Calculations on RbBaPaO4 in I4mm with DFT (r2SCAN) yield a distance to the next valence band of 0.19 eV.

Calculations on Sn2KCs2Br7 in I4/mmm with r²SCAN+rVV10 yield a distance to the next valence band of 0.33 eV.

With r²SCAN+rVV10, we obtain for RbCsGeSeS2 in C2/m a distance to the next valence band of 0.10 eV.

With DFT (r2SCAN), we obtain for Ti2Lu2O7 in C2/m a distance to the next valence band of 0.25 eV.